Computed values

Q: What does r²SCAN give for CaPdIn (space group Pnma)?
A: The magnetic moment per atom is 0.00 μB/atom.

Q: What does r2SCAN+rVV10 give for antimony tribromide (SbBr3) (space group Cmcm)?
A: The magnetic moment per atom is 0.00 μB/atom.

Q: What does GGA-PBEsol give for ScAsS (space group P4/nmm)?
A: The magnetic moment per atom is 0.00 μB/atom.

Task: estimate the r²SCAN result for Ru3P2 (space group P-3m1).
Answer: magnetic moment per atom 0.00 μB/atom

Task: estimate the r²SCAN result for LiPdH2 (space group I41/amd).
Answer: magnetic moment per atom 0.00 μB/atom

Task: estimate the r2SCAN+rVV10 result for NdPtAsO (space group P4/nmm) (remark: 4f moments left out).
Answer: magnetic moment per atom 0.00 μB/atom

Q: What does HSE give for SrCaCdSb2 (space group Cmc2_1)?
A: The magnetic moment per atom is 0.00 μB/atom.

Task: estimate the r²SCAN result for ScIrGe (space group Ima2).
Answer: magnetic moment per atom 0.00 μB/atom

Q: What does r²SCAN give for lithium zinc germanate (Li2ZnGeO4) (space group Pc)?
A: The magnetic moment per atom is 0.00 μB/atom.

Task: estimate the r2SCAN+rVV10 result for LaBiSb2O8 (space group C2).
Answer: magnetic moment per atom 0.00 μB/atom

Task: estimate the r²SCAN result for KLaBi2O6 (space group R3).
Answer: magnetic moment per atom 0.00 μB/atom

Task: estimate the r²SCAN result for ScZr2Sn (space group Cmcm).
Answer: magnetic moment per atom 0.00 μB/atom

Task: estimate the r2SCAN+rVV10 result for PtGeS (space group Pca21).
Answer: magnetic moment per atom 0.00 μB/atom

Task: estimate the r2SCAN+rVV10 result for BaCa2Cl6 (space group P-31m).
Answer: magnetic moment per atom 0.00 μB/atom

Q: What does r2SCAN+rVV10 give for (NH4)3Si4H8Cl3 (space group P2)?
A: The magnetic moment per atom is 0.00 μB/atom.

Task: estimate the r2SCAN+rVV10 result for Zr3Ni3Sb4 (space group I-43d).
Answer: magnetic moment per atom 0.00 μB/atom